PBE predicts that LiFeF6 (No. 148) has a volumetric mass density of 2.86 g/cm³, a ΔE vs. competing phases of -133 meV atom⁻¹ and an atomization energy per atom of 3.81 eV per atom. PBE gives PrZr3F15 (No. 160) a volumetric mass density of 4.14 g/cm³ and a ΔE vs. competing phases of 4 meV atom⁻¹.